When TaCu3Se3S [No. 160] is calculated with rSCAN (remark: doubtful: it includes the strain energy of another functional's geometry), the energy of mixing from Cu3TaS4 and Cu3TaSe4 in the P-43m structure is -2.595 meV/atom.

We ran rSCAN on TaCu3Se2S2 [No. 35] (remark: doubtful: it includes the strain energy of another functional's geometry) and found that its energy of mixing from Cu3TaS4 and Cu3TaSe4 in the P-43m structure is -3.392 meV/atom.